First-principles data

vdW-DF-C09 run on V2GeO4F2 (space group Pnma) (remark: doubtful: it includes the strain energy of another functional's geometry) finished: formation energy = -2.4 eV/atom
DFT-PBE run on InAl (space group R-3m) (remark: without LO-TO splitting) finished: highest zone-center phonon = 193 cm-1
DFT-PBEsol run on ZnCd2MgS4 (space group Pm) finished: lattice constant a = 6.542 Å, lattice constant b = 3.998 Å, lattice constant c = 6.955 Å, density = 4.041 g/cm³, mean distance to the nearest neighbour = 2.406 Å, β of the conventional cell = 90.06 °
DFT-r2SCAN run on Zr4CN3 (space group Pmmm), at a pressure of 3 GPa finished: computed band gap = 0.0 eV
PBE+D3 run on RbK5S6 (space group Amm2), (100) plane strained biaxially by -1.5% finished: volume = 31 Å³/atom
DFT-r2SCAN run on NiCo2PtSi8 (space group C2/m) finished: mean distance from the Pt site to its 8 nearest neighbours = 2.465 Å
PET-MAD-S 1.6 (machine-learned potential) run on PdCoSi4 (space group R-3m), uniaxial strain ∥ [0001]: -3% finished: volume = 14 Å³/atom
DFT-PBEsol run on Ga2Al2PAs3 (space group P-4m2) finished: computed smallest direct gap = 1.125 eV
PBE+D3(BJ) run on Sb2Te3 (space group R-3m) finished: elastic constant C44 = 36.78 GPa
DFT-r2SCAN run on arsenopyrite FeAsS, (001) plane strained biaxially by -1.5% (remark: doubtful) finished: hole mass (harmonic mean over directions) = 1.506 m_e
DFT-PBEsol run on HfTa2NbC4 (space group Cmmm), -3% uniaxial strain along [100] finished: density of states within about 0.2 eV of the Fermi level = 0.319 states/eV per atom
GW (G₀W₀@PBE) run on In4Se3S (space group P3m1) finished: computed smallest direct gap = 0.964 eV